We ran r2SCAN+rVV10 on a neutral As vacancy in Ca6Cd2As2S5 [R-3m] (As-rich) and found that its ΔEf is 1.87 eV. We ran r2SCAN+rVV10 on a neutral Pt-site vacancy (V_Pt) in Rh3Pt3Sn2Bi4 [P-3m1, no. 164] (Pt-rich growth conditions) and found that its ΔEf is 0.96 eV. When a neutral Mo-site vacancy (V_Mo) in Sc3MoO7 [C2221, no. 20] (Mo-rich growth conditions) is calculated with r2SCAN+U, the ΔEf is 4.89 eV. We ran r2SCAN meta-GGA on a neutral Ni-site vacancy (V_Ni) in Mg2NiPt [Fm-3m, no. 225] (Ni-rich growth conditions) and found that its ΔEf is 0.06 eV. We ran r2SCAN meta-GGA on a neutral Ga vacancy in Ni2PtGa [I-4m2] (Ga-rich) and found that its ΔEf is 2.43 eV. We ran r2SCAN meta-GGA on a neutral Ga-site vacancy (V_Ga) in Na3Ga3As4O12 [I-43d, no. 220] (Ga-rich growth conditions) and found that its ΔEf is 7.86 eV. We ran r2SCAN meta-GGA on a neutral N-site vacancy (V_N) in CdGa35N36 [P3m1, no. 156] (N-rich growth conditions) and found that its ΔEf is 0.35 eV. When a neutral N vacancy in MgAl2SiN4 [Pc] (N-rich) is calculated with r2SCAN meta-GGA, the ΔEf is 5.58 eV. We ran r2SCAN meta-GGA on a neutral Ni-site vacancy (V_Ni) in Ni2Pd5Al8 [R-3m, no. 166] (Ni-rich growth conditions) and found that its ΔEf is 1.79 eV. We ran r2SCAN meta-GGA on a neutral Nb-site vacancy (V_Nb) in Hf7Nb42Ge23 [Pm, no. 6] (Nb-rich growth conditions) and found that its ΔEf is -0.07 eV. We ran r2SCAN meta-GGA on a neutral O-site vacancy (V_O) in Ba13Ta16O48 [Fm-3m, no. 225] (O-rich growth conditions) and found that its ΔEf is 6.94 eV. When a neutral Pr-site vacancy (V_Pr) in Ca3Pr4C2Br10 [P-1, no. 2] (Pr-rich growth conditions) is calculated with r2SCAN+rVV10, the ΔEf is 2.56 eV. We ran r2SCAN meta-GGA on a neutral Al-site vacancy (V_Al) in Zr4AlC2 [Cmcm, no. 63] (Al-rich growth conditions) and found that its ΔEf is 2.17 eV. When a neutral Pt-site vacancy (V_Pt) in HfPt5Sn [P4/mmm, no. 123] (Pt-rich growth conditions) is calculated with DFT-LDA, the ΔEf is 1.80 eV. When a neutral O-site vacancy (V_O) in SrBiSbO6 [P312, no. 149] (O-rich growth conditions) is calculated with r2SCAN+rVV10, the ΔEf is 2.34 eV. We ran r2SCAN+rVV10 on a neutral S vacancy in Ca3Be2As2S2 [R-3m] (S-rich) and found that its ΔEf is 5.39 eV. When a neutral Cl vacancy in BeHf4Zr2Cl12 [P-1] (Cl-rich) is calculated with r2SCAN+rVV10, the ΔEf is 4.73 eV. When a neutral O vacancy in Sr2NiNbO6 [I4/m] (O-rich) is calculated with r2SCAN+U, the ΔEf is 1.12 eV. We ran r2SCAN meta-GGA on a neutral N-site vacancy (V_N) in Be3Ta2N4 [P63/mmc, no. 194] (N-rich growth conditions) and found that its ΔEf is 4.45 eV. When a neutral O vacancy in La2MgGeO6 [R-3] (O-rich) is calculated with r2SCAN meta-GGA, the ΔEf is 5.64 eV. We ran r2SCAN meta-GGA on a neutral Si-site vacancy (V_Si) in BeSi2C3 [P63/mmc, no. 194] (Si-rich growth conditions) and found that its ΔEf is 4.58 eV. We ran r2SCAN meta-GGA on a neutral O-site vacancy (V_O) in CoTaO4 [I41md, no. 109] (O-rich growth conditions) and found that its ΔEf is 3.17 eV. When a neutral Ge-site vacancy (V_Ge) in CsCu3Ge4Si3S12 [P-43n, no. 218] (Ge-rich growth conditions) is calculated with r2SCAN+rVV10, the ΔEf is 2.12 eV. When a neutral Ca-site vacancy (V_Ca) in Ca6HgSn2Te9 [P-31m, no. 162] (Ca-rich growth conditions) is calculated with r2SCAN meta-GGA, the ΔEf is 4.50 eV.